Computed values

With PBEsol, we obtain for the (001) surface of Ca4Mg in I4/m (10.0 Å film) a vacuum work function of 2.84 eV.